First-principles data

At the DFT-r2SCAN level, CdHgZn2S4 (P3m1) (P3m1 order with 30% unlike pairs) shows a hole mass (harmonic mean over directions) of 0.532 m_e and an energy relative to the P3m1 order with 20% unlike pairs of 1.187 meV/atom.
At the DFT-r2SCAN level, cubic CsTlCl3 (cesium thallium trichloride) (#225) (-1% uniaxial strain along [110]) (remark: doubtful) shows a hole mass (harmonic mean over directions) of 0.608 m_e.
At the TPSS level, TiRuO4 (P-421m) (+0.5% biaxial strain in the (100) plane) shows a density of states within about 0.4 eV of the Fermi level of 0.505 states/eV per atom.
At the WC level, monoclinic AlWMo2 (#10) shows a density of states within about 0.2 eV of the Fermi level of 0.692 states/eV per atom and a mean Fermi velocity of 4.113 10⁵ m/s.
At the DFT (LDA) level, an atomically thin sheet of ZrSn2S6 (on the lattice of ZrSn2Se6) shows a mean distance to the nearest neighbour of 2.564 Å, a height between the outermost atoms of 2.814 Å and a mean distance from the S site to its 3 nearest neighbours of 2.579 Å.
At the DFT-PBEsol level, monoclinic LuInTa2O8 (#3) (+1.5% biaxial strain in the (001) plane) shows an energy relative to the unstrained cell of 4.160 meV/atom and a mean in-plane stress, positive in tension of 3.878 GPa.
At the r2SCAN+D4 level, monoclinic MgZn4O5 (#12) (-1.5% biaxial strain in the (001) plane, other dimensions held) shows a mean electron mass of 0.26 electron masses.
At the B3PW91 level, tetragonal PbSiS4 (#82) (at 1.5 GPa) shows a calculated band gap of 1.82 eV.
At the RPBE level, tetragonal Ti3VO8 (#115) (at 7.5 GPa) shows a net moment of 0.08 μB per atom.
At the DFT-r2SCAN level, monoclinic HfZrTiSiO8 (#3) shows a lattice constant a of 5.376 Å, a lattice constant b of 5.417 Å, a lattice constant c of 5.569 Å, a density of 5.496 g/cm³, a mean distance to the nearest neighbour of 1.879 Å and a β of the conventional cell of 118.0 °.
According to DFT-PBEsol, tetragonal Sr2TiN2I2 (#139) (at 10 GPa) has a volume of 18.9 Å³ per atom.
According to DFT-PBE, Mg2CuO3 (Immm) has a density of states within about 0.2 eV of the Fermi level of 0.490 states/eV per atom, a spin polarisation near the Fermi level of -70.19 % and a largest spin moment on one atom of 0.577 μB.